Simulation summary

In3Ga4Sb4As3 (#160), +3.6% biaxial strain in the (0001) plane, other dimensions held
functional: MACE-MPA-0 (machine-learned potential)
energy relative to the unstrained structure: 25.05 meV atom⁻¹
average in-plane normal stress (+ tensile, − compressive): 3.514 GPa

Cu2InGa4 (C2/m), -1.5% biaxial strain in the (100) plane
functional: PET-OMAD-S (machine-learned potential)
energy relative to the unstrained structure: 1.866 meV atom⁻¹
average in-plane normal stress (+ tensile, − compressive): -1.209 GPa

In5N2As2Sb (#160), -2% uniaxial strain along [0001]
functional: SOGGA
energy relative to the unstrained structure: 3.129 meV atom⁻¹
longitudinal stress in uniaxial tension (+) or compression (−): -2.108 GPa

Pd7Al (#139), -1.6% biaxial strain in the (001) plane
functional: r²SCAN
remark: doubtful
energy relative to the unstrained structure: 3.725 meV atom⁻¹

Y3ScPt4Ag4 (Cm), +1.2% uniaxial strain along [100]
functional: PET-MAD-S 1.6 (machine-learned potential)
energy relative to the unstrained structure: 0.697 meV atom⁻¹
longitudinal stress in uniaxial tension (+) or compression (−): 0.967 GPa

HfTiO4 (#113), +1.6% biaxial strain in the (001) plane, other dimensions held
functional: PET-MAD-S 1.6 (machine-learned potential)
energy relative to the unstrained structure: 7.924 meV atom⁻¹
average in-plane normal stress (+ tensile, − compressive): 6.618 GPa

CuAu-ordered Ga2PAs, -1% biaxial strain in the (001) plane
functional: GFN1-xTB (tight binding)
energy relative to the unstrained structure: 1.433 meV atom⁻¹
average in-plane normal stress (+ tensile, − compressive): -1.010 GPa

SrAu2GeO4 (#23), -3% uniaxial strain along [010]
functional: r²SCAN
energy relative to the unstrained structure: 5.371 meV atom⁻¹
longitudinal stress in uniaxial tension (+) or compression (−): -3.399 GPa

Y2FeAu (#123), +1.5% biaxial strain in the (001) plane, other dimensions held
functional: SevenNet-0 (machine-learned potential)
energy relative to the unstrained structure: 3.931 meV atom⁻¹
average in-plane normal stress (+ tensile, − compressive): 1.832 GPa

Ti3Pt2NiSi3 (#156), +2% uniaxial strain along [11-20]
functional: GGA-PBEsol
energy relative to the unstrained structure: 3.966 meV atom⁻¹
longitudinal stress in uniaxial tension (+) or compression (−): 4.200 GPa

Sn5STe4 (#166), +2% biaxial strain in the (10-10) plane, other dimensions held
functional: GGA-PBEsol
energy relative to the unstrained structure: 7.972 meV atom⁻¹
average in-plane normal stress (+ tensile, − compressive): 2.094 GPa

CaIrO3-type Fe2O3, -2.4% biaxial strain in the (010) plane
functional: PET-OMat-S (machine-learned potential)
energy relative to the unstrained structure: 13.20 meV atom⁻¹
average in-plane normal stress (+ tensile, − compressive): -9.279 GPa

TiMo3N4 (P2/m), +1.5% biaxial strain in the (001) plane
functional: PET-MAD-S 1.6 (machine-learned potential)
energy relative to the unstrained structure: 5.781 meV atom⁻¹
average in-plane normal stress (+ tensile, − compressive): 6.209 GPa

YAuOS (Cmme), +2% biaxial strain in the (001) plane, other dimensions held
functional: GGA-PBEsol
energy relative to the unstrained structure: 9.118 meV atom⁻¹
average in-plane normal stress (+ tensile, − compressive): 4.250 GPa

KBaP (F-43m), +2.4% biaxial strain in the (110) plane, other dimensions held
functional: PET-MAD-S 1.6 (machine-learned potential)
energy relative to the unstrained structure: 7.558 meV atom⁻¹
average in-plane normal stress (+ tensile, − compressive): 1.303 GPa

Ti3Pt4Bi4 (#121), -1% biaxial strain in the (100) plane
functional: PET-OMAD-S (machine-learned potential)
energy relative to the unstrained structure: 1.771 meV atom⁻¹
average in-plane normal stress (+ tensile, − compressive): -1.244 GPa

VPd3 (#194), +1.5% biaxial strain in the (0001) plane, other dimensions held
functional: SevenNet-0 (machine-learned potential)
energy relative to the unstrained structure: 7.582 meV atom⁻¹
average in-plane normal stress (+ tensile, − compressive): 5.260 GPa

InGaBi2 (#122), +3.6% biaxial strain in the (001) plane, other dimensions held
functional: r²SCAN
remark: doubtful
energy relative to the unstrained structure: 22.28 meV atom⁻¹

Pt2CoPdNi4Si4 (#38), +1% biaxial strain in the (001) plane
functional: PET-OMat-S (machine-learned potential)
energy relative to the unstrained structure: 2.225 meV atom⁻¹
average in-plane normal stress (+ tensile, − compressive): 2.812 GPa

NiPt3Si8 (#221), +2.4% biaxial strain in the (110) plane
functional: AM05
remark: doubtful
energy relative to the unstrained structure: 7.505 meV atom⁻¹

Ti2VNi3 (#166), -2% uniaxial strain along [1-100]
functional: PET-MAD-S 1.6 (machine-learned potential)
energy relative to the unstrained structure: 4.102 meV atom⁻¹
longitudinal stress in uniaxial tension (+) or compression (−): -5.096 GPa

RbGeBi (#186), +3.6% shear strain between [1-100] and [0001]
functional: GGA-PBEsol
energy relative to the unstrained structure: 1.899 meV atom⁻¹
tangential stress: 0.475 GPa

Sc6WO12 (#148), +2.4% biaxial strain in the (0001) plane
functional: GGA-PBEsol
remark: doubtful: two programs disagree under PBEsol
energy relative to the unstrained structure: 11.34 meV atom⁻¹

S (#14), -1.2% biaxial strain in the (100) plane
functional: r2SCAN+D3(BJ)
energy relative to the unstrained structure: 0.549 meV atom⁻¹
average in-plane normal stress (+ tensile, − compressive): -0.236 GPa